DFT results

We ran DFT-r2SCAN on hexagonal Hf$_{6}$GaSn$_{2}$ (#189) and found that its volume is 21.3 Å³ per atom.

When tetragonal Fe$_{2}$CoRh$_{9}$ (#123) is calculated with DFT-r2SCAN, the plasma frequency is 4.29 eV, the rms Fermi velocity is 3.42 ×10⁵ m/s, the resistivity times mean free path is 10.1 ×10⁻¹⁶ Ω m², the lowest plasma frequency is 3.18 eV, the highest plasma frequency is 4.75 eV and the resistivity times mean free path along best axis is 8.35 ×10⁻¹⁶ Ω m².

When monoclinic LiSrAcS$_{3}$ (#11) is calculated with r²SCAN+rVV10, the volume is 26.2 Å³ per atom.

We ran r²SCAN+U on trigonal LaScNpO$_{6}$ (#163) and found that its electrons per atom (filled shells, Np 6d) is 1.6, its band centre from the valence band top (filled shells, Np 6d) is -3.29 eV, its electrons per atom (filled shells, Np 5f) is 3.5, its band centre from the valence band top (filled shells, Np 5f) is -1.42 eV, its electrons per atom (filled shells, O 2p) is 4.7 and its band centre from the valence band top (filled shells, O 2p) is -2.11 eV.